GFN1-xTB (tight binding) predicts that GeSiC (P3m1, no. 156) (-3% uniaxial strain along [0001]) (remark: without LO-TO splitting) has a highest zone-center phonon frequency of 708 cm⁻¹. r²SCAN predicts that Hf2TiMnAl3 (P6mm, no. 183) (remark: doubtful) has a volume of 17.3 Å³ per atom. PBEsol predicts that Ag2ZnZrTe4 (I-4) (remark: without LO-TO splitting) has a highest zone-center phonon frequency of 219 cm⁻¹. PBEsol predicts that ZrTaTiSi6 (P2) has an elastic Debye temperature of 616.9 K.